Simulation summary

r2SCAN on r2SCAN+rVV10 geometries gives one Cl2 molecule in TiSi2O6 (amorphous) (at one cell's bottleneck, in a ring of 2 Ti, 4 Si and 6 O atoms, centred 2.27 Å from the nearest atom of the undisturbed glass, closest contact Cl to O 2.69 Å) (remark: not checked against measurements; a learned potential made the glass; bonds of the glass change; for the intact gas, which may also react with the glass) an Ea for permeation (highest transition state on the easiest route through the glass vs. the free gas) of 1.91 eV and an Ea for diffusion (highest transition state on the easiest route through the glass vs. the most stable site) of 2.11 eV.
LAK ΔSCF on r2SCAN geometries gives an In atom (with a share of the trapped electrons; neighbours O at 2.17, 2.21, 2.22, 2.23 and 2.30 Å; nearest metal Ga at 2.84 Å; 1.88 Å from the defect) at an O vacancy (charge 0; the missing O was bonded to 1 In and 2 Ga; nearest metals Ga at 1.5 Å, In at 1.9 Å, Ga at 2.4 Å, Ga at 3.3 Å and Ga at 3.7 Å) in amorphous multicomponent oxide with In, Ga and Zn cations in a mole ratio of 2:3:1 (remark: not checked against measurements; a learned potential made the glass) an In 3d chemical shift in binding energy, referenced to the average of all In sites in the defect-free film of -0.45 eV.
r²SCAN predicts that an In atom (neighbours O at 2.15, 2.18, 2.18 and 2.25 Å; H at 1.68 Å; nearest metal Ga at 2.84 Å; 1.68 Å from the defect) at an O vacancy holding one H (charge -1; as H on metal; the missing O was bonded to 1 In and 2 Ga; nearest metals Ga at 1.4 Å, Ga at 1.6 Å, In at 2.4 Å, Ga at 2.8 Å and Ga at 3.4 Å) in amorphous indium-gallium oxide (1:5 In:Ga) (remark: such values missed their lab check, which had only other elements; a learned potential made the glass; metals trap two of the electrons, and in HSE06 such forms are almost never as stable as charge +1) has a ¹¹⁵In nuclear quadrupole coupling constant (C_Q) of -413 MHz and an electric-field-gradient (EFG) asymmetry η of 0.30.
rev-vdW-DF2 predicts that the reaction MoCp2* + H* → Mo(Cp)* + CpH* on Si-terminated Mo5Si3(110) (remark: this method puts whole depositions too far uphill) has a surface reaction energy ΔE, each adsorbate in its own cell of -0.84 eV.
r2SCAN-D4/SMD//B3LYP-D4 with no outer waters predicts that the aqueous conversion of [Hf(C6H4O2)2(OH)2]²⁻ (distorted octahedral, singlet, ligand bound by 4 phenolic O) to [Hf(C6H4O2)(C6H5O2)(OH)3]²⁻ (octahedral, singlet, ligand bound by 3 phenolic O, protonated at phenolic O) (balanced by liquid water; ligand, in any protonation state: catecholate) (remark: not checked against measurements) has a standard Gibbs free energy change at 25 °C of 18.7 kJ mol⁻¹.
r²SCAN predicts that interstitial O in amorphous In-Ga-Zn oxide (In:Ga:Zn = 4:1:1) (at a site where it rests at charge 0 as a peroxide ion, with O bonded to In at 2.15 Å, In at 2.37 Å, and O bonded to In at 2.15 Å, In at 2.28 Å, In at 2.38 Å) (remark: a learned potential made the glass; not checked against measurements, and a related check on crystals missed; one site in one model; includes a lasting rearrangement of the glass) has a (0/-2) charge transition level above the VBM of 0.51 eV.
r2SCAN on HSE06 geometries gives Zr replacing Hf paired with Ti replacing Hf in monoclinic HfO2 (No. 14) (charge -1, spin 1/2, about C1 symmetry, nucleus: Zr with 7 O at 2.03 to 2.29 Å, part of the defect, 3.85 Å from the atom with the most spin) a net unpaired spin inside the atomic Voronoi polyhedron of 0.008 electrons.
HISS predicts that a Si dangling bond (backed by two Si and one O) with added Br near the interface of HfO2 on Si(001) (0.5 Å into the Si from interface 1, the upper (001) face of Si against HfO2) (remark: one site in one model; the site was built around H, so may be tight; a lower structure may be missing; the passivant also bonds to other atoms; not checked against measurements) has a passivation reaction energy ΔEr (products minus reactants, Br2 molecules as the atom reservoir, EF at mid-gap of Si) of -1.93 eV and a passivation energy with HBr, releasing 1/2 H2 (negative if exothermic, Fermi level at Si midgap) of -1.36 eV.